DFT results

| Crystal | Case | Functional | Remark | Result |
|---|---|---|---|---|
| N on O's site with added H near the interface of amorphous SiO2 on amorphous InGaZnO4 (model 2) | 6.4 Å into the amorphous InGaZnO4 from interface 1 | HSE06 | one site in one model; a metastable level; the glass itself may hold the carrier; its depth differs with its charge; this method missed its lab check | +1/0 CTL referenced to the VBM of amorphous InGaZnO4 0.60 eV |
| substitutional N on an O site near the amorphous Al2O3/amorphous InGaZnO4 interface | 6.5 Å deep in a-InGaZnO4, measured from interface 1 | TASK | one site in one model; one charge is only metastable; the glass itself may hold the carrier; includes a wider rearrangement of the stack; a lower state of another sort isn't counted; an unsure charge correction; its depth differs with its charge; the same calculation in HSE06 missed its lab check | +6/+5 CTL referenced to the VBM of amorphous InGaZnO4 -0.72 eV |